Computed values

## Sr4Zr3O10 in Pbca
r2SCAN results
magnetic moment: 0.0 Bohr magnetons per atom

## Mn3Si4 in I4/mmm
r2SCAN results
shear modulus G: 88 GPa
elastic modulus: 234 GPa

## NaO2Ta in P6_3/mmc
r2SCAN results
density: 9.05 g/cm^3
E_compound − E_competing phases: 17 meV atom⁻¹
crystal binding energy relative to isolated atoms: 6.12 eV atom⁻¹

## Cu2GeSe4Sr in P3_121
r2SCAN results
ΔH_f: -0.8 eV atom⁻¹